* HfAu2In (space group Fm-3m): r²SCAN (remark: doubtful) average Fermi velocity 8.440 10⁵ m/s
* lutetium monoxide (space group P63/mmc), fixed ScO cell: GGA-PBEsol (remark: doubtful) average Fermi velocity 4.228 10⁵ m/s
* SnCGe2 (space group P-4m2), fixed SnSiGe2 cell: r²SCAN (remark: doubtful) average Fermi velocity 3.065 10⁵ m/s
* TiMo2Ru (space group F-43m), at 9 GPa: r²SCAN average Fermi velocity 3.459 10⁵ m/s
* PtSi2 (space group Fm-3m): WC (remark: doubtful) average Fermi velocity 6.768 10⁵ m/s
* MoNi2Ga (space group P4/mmm), on the lattice of MoNi2Al: BEEF-vdW (remark: doubtful) average Fermi velocity 3.336 10⁵ m/s
* BaCaAu2 (space group P4/mmm): LDA+SOC (remark: doubtful) average Fermi velocity 4.508 10⁵ m/s
* TaPd2 (space group Immm): HSE average Fermi velocity 6.070 10⁵ m/s
* BaPd2Ge (space group R-3m): GGA-PBEsol (remark: doubtful) average Fermi velocity 5.532 10⁵ m/s
* HfGe (space group Cmcm): MS2 (remark: doubtful) average Fermi velocity 4.862 10⁵ m/s
* B2 iron monosilicide, (001) in-plane biaxial strain of +2%: r²SCAN (remark: doubtful) average Fermi velocity 1.568 10⁵ m/s
* Ir2ZnGe (space group P4/mmm): GGA-PBEsol (remark: doubtful) average Fermi velocity 3.483 10⁵ m/s
* L12-ordered CrPt3: WC (remark: doubtful) average Fermi velocity 2.901 10⁵ m/s
* ZrZnSb2 (space group Amm2), on the lattice of ZrAlSb2: MS-PBEl (remark: doubtful) average Fermi velocity 5.192 10⁵ m/s
* Sr2GaAl (space group R3m): optB86b-vdW+U (remark: doubtful) average Fermi velocity 3.049 10⁵ m/s
* HfPt2Zn (space group P4/mmm): r²SCAN (remark: doubtful) average Fermi velocity 4.731 10⁵ m/s
* Sc2TeS (space group R3m), -1% biaxial strain in the (11-20) plane: vdW-DF average Fermi velocity 2.440 10⁵ m/s, E_strain 2.159 meV atom⁻¹, mean biaxial stress (tension positive) -1.538 GPa
* Sr2Ca (space group I4/mmm): OFR2 average Fermi velocity 3.013 10⁵ m/s
* AgB (space group R-3m): LDA (remark: doubtful) average Fermi velocity 7.369 10⁵ m/s
* Hf2CuIr (space group Fm-3m): LDA (remark: doubtful) average Fermi velocity 3.983 10⁵ m/s
* ZnRh2Pt (space group I4/mmm): OFR2 average Fermi velocity 1.919 10⁵ m/s
* Ca2AgIn (space group P4/mmm): LDA (remark: doubtful) average Fermi velocity 5.629 10⁵ m/s
* RuAg3 (space group P-6m2): WC (remark: doubtful) average Fermi velocity 4.471 10⁵ m/s, maximum local spin moment 0.566 μ_B
* copper(II) selenide (space group Pmmn): LAK (remark: doubtful) average Fermi velocity 5.124 10⁵ m/s